First-principles data

When TaNb₃O₁₀ (Pm, No. 6) is calculated with PBE, the calculated band gap is 2.6 eV.
We ran PBE on a tin-for-indium substitution (Sn_In) (next to 4 As) in In₂Ga₄P₃As₃ (P3m1, No. 156) (sublattice concentration 1/6) and found that its calculated gap between the highest occupied and lowest unoccupied levels is 0.000 eV.
When the (11-20) surface of ferroelectric LiNbO₃ (5.1 Å thick) is calculated with PBEsol, the average nearest-neighbor distance is 1.853 Å, the slab thickness between the outermost nuclei is 4.734 Å and the shortest interatomic distance is 1.785 Å.
When In₅GaTe₂Se₄ (Cm, No. 8) is calculated with PBE+D3(BJ), the avg. interlayer spacing is 8.383 Å.
We ran HSE06@PBE on the (0 0 1) surface of alpha-MgH₂ (12.0 Å thick) and found that its calculated minimum direct energy gap is 5.098 eV.
When the (0 0 1) surface of triclinic RuP₄ (18.8 Å thick) is calculated with HSE06@PBE, the E_vac − E_CBM is 4.3 eV.
When the (0001) surface of MgCuO₃ (R-3, No. 148) (9.1 Å thick) is calculated with PET-OMat-S (machine-learned potential), the surface energy per unit area is 0.7 J/m^2.
We ran r2SCAN on YInAl2O6 (Imm2) (remark: doubtful: it includes the strain energy of another functional's geometry) and found that its mixing energy relative to YAlO₃ and InAlO₃ in the Imma structure is 12.55 meV atom⁻¹.
When Si₄Sn₃Ge (P-43m, No. 215) is calculated with PET-OMat-S (machine-learned potential), the aggregate compressional wave velocity V_P is 4.988 km s⁻¹, the transverse elastic wave velocity in the polycrystal is 2.963 km s⁻¹ and the Debye temperature from elastic constants is 328.1 K.
We ran LDA on the (11-20) surface of MgPbSeTe (R3m, No. 160) (8.5 Å thick) and found that its E_vac − E_CBM is 3.8 eV.
When Co4Ni2PtCu5 (Pmm2) is calculated with r2SCAN, the N(E) within ~0.4 eV of E_F is 0.767 states/eV per atom, the spin polarisation of the electronic states near the Fermi level is -56.88 % and the maximum local spin moment is 2.013 μB.
We ran PBE on a zinc-for-gallium substitution (Zn_Ga) in GaAlO₃ (R32, No. 155) (sublattice concentration 1/8) (remark: doubtful) and found that its M_tot per cell is 1 μB.
We ran PBEsol on a germanium-for-silicon substitution (Ge_Si) (site 4 of 4) in TiNbSi₄ (Amm2, No. 38) (5% Ge doping) and found that its N(E) within ~0.4 eV of E_F is 0.404 states/eV per atom.
We ran PBEsol on Ta substituting for Lu in LuFe2 (Fd-3m) (12.5% Ta) and found that its N(E) within ~0.4 eV of E_F is 0.883 states/eV per atom, its spin polarisation of the electronic states near the Fermi level is -1.91 %, its M_tot per cell is 23.35 μB and its maximum local spin moment is 1.723 μB.
When a neutral interstitial nitrogen atom (Nᵢ) in L12 ScPt₃ (calculated in a cell of 32 atoms) is calculated with PBE, the greatest distance moved by any host atom is 0.130 Å.
When a sheet of In2SeS (Cm) (1 layer) is calculated with PBE+D3(BJ) (remark: doubtful), the E_vac − E_CBM is 4.4 eV.